Simulation summary

formula  space group  theory  result
MnIrPd₆  #225  DFT (r2SCAN)  Ir–Pd nearest-neighbor distance 2.75 Å; Mn–Pd nearest-neighbor distance 2.75 Å
Y₆Cu₅Al  #65  DFT (r2SCAN)  Y–Cu nearest-neighbor distance 2.93 Å; Y–Al nearest-neighbor distance 3.06 Å
Ca3Al3NbSi2O14  P321  DFT (r2SCAN)  Si–O nearest-neighbor distance 1.60 Å; Al–O nearest-neighbor distance 1.76 Å; Nb–O nearest-neighbor distance 1.98 Å; Ca–O nearest-neighbor distance 2.36 Å
Sm₂CoGe₂  #12  DFT (r2SCAN)  Co–Ge nearest-neighbor distance 2.40 Å; Sm–Ge nearest-neighbor distance 2.95 Å
NaBaVO₄  #63  DFT (r2SCAN)  V–O nearest-neighbor distance 1.70 Å; Na–O nearest-neighbor distance 2.40 Å; Ba–O nearest-neighbor distance 2.64 Å
La2YPd2  P4/mbm  DFT (r2SCAN)  d_NN(Pd–Pd) 2.95 Å; La–Pd nearest-neighbor distance 3.07 Å; Y–Pd nearest-neighbor distance 3.15 Å
Fe₂HfSb  #225  DFT (r2SCAN)  Fe–Hf nearest-neighbor distance 2.70 Å; Fe–Sb nearest-neighbor distance 2.70 Å
C₂₀H₂₈AuS₆  #2  r²SCAN+rVV10  C–H nearest-neighbor distance 1.09 Å; d_NN(C–C) 1.38 Å; C–S nearest-neighbor distance 1.71 Å; Au–S nearest-neighbor distance 2.31 Å
Tl₂GaNp₃O₁₂  #2  r²SCAN+U  Np–O nearest-neighbor distance 1.90 Å; Ga–O nearest-neighbor distance 1.94 Å; Tl–O nearest-neighbor distance 2.72 Å
Y₂BiPuO₈  #65  DFT (r2SCAN)  Pu–O nearest-neighbor distance 2.00 Å; Y–O nearest-neighbor distance 2.17 Å; Bi–O nearest-neighbor distance 2.23 Å
FePd₂  #164  DFT (r2SCAN)  Fe–Pd nearest-neighbor distance 2.61 Å
zircon-type TmPO₄  -  DFT (r2SCAN)  P–O nearest-neighbor distance 1.54 Å; Tm–O nearest-neighbor distance 2.26 Å
Ti₅MoRh₄  #123  DFT (r2SCAN)  Ti–Rh nearest-neighbor distance 2.64 Å; Ti–Mo nearest-neighbor distance 2.67 Å
Sr2PuO4  Pbam  DFT (r2SCAN)  Pu–O nearest-neighbor distance 2.17 Å; Sr–O nearest-neighbor distance 2.49 Å
LaSe2F  P-1  DFT (r2SCAN)  La–F nearest-neighbor distance 2.39 Å; d_NN(Se–Se) 2.40 Å
CoSi  #14  DFT (r2SCAN)  Co–Si nearest-neighbor distance 2.28 Å
Ca₄ZnSn₂  #166  DFT (r2SCAN)  Ca–Zn nearest-neighbor distance 3.23 Å; Ca–Sn nearest-neighbor distance 3.25 Å
FePd9Cu2  P4/mmm  DFT (r2SCAN)  Fe–Pd nearest-neighbor distance 2.71 Å; Pd–Cu nearest-neighbor distance 2.71 Å; d_NN(Pd–Pd) 2.71 Å
Al2PuAmO6  I-42m  r²SCAN+U  Al–O nearest-neighbor distance 1.89 Å; Am–O nearest-neighbor distance 2.47 Å; Pu–O nearest-neighbor distance 2.47 Å
C₂H₈I₂N₄S₂  #15  r²SCAN+rVV10  H–N nearest-neighbor distance 1.01 Å; C–N nearest-neighbor distance 1.32 Å; C–S nearest-neighbor distance 1.73 Å; S–I nearest-neighbor distance 2.64 Å; H–I nearest-neighbor distance 2.83 Å
ordered Ba₀.₇₅Ca₀.₂₅  #71  DFT (r2SCAN)  Ba–Ca nearest-neighbor distance 4.14 Å
VCrFeSi  F-43m  DFT (r2SCAN)  Cr–Si nearest-neighbor distance 2.45 Å; V–Cr nearest-neighbor distance 2.45 Å; V–Fe nearest-neighbor distance 2.45 Å
C₁₈H₁₅ISn  #2  r²SCAN+rVV10  C–H nearest-neighbor distance 1.08 Å; d_NN(C–C) 1.39 Å; Sn–C nearest-neighbor distance 2.13 Å; Sn–I nearest-neighbor distance 2.75 Å
ordered Zr₀.₅Ti₁.₅Ni  #12  DFT (r2SCAN)  Ti–Ni nearest-neighbor distance 2.34 Å; Zr–Ni nearest-neighbor distance 2.63 Å